## Ba2Ag in P-3m1
PET-OMAD-S (machine-learned potential) results
bulk modulus: 12 GPa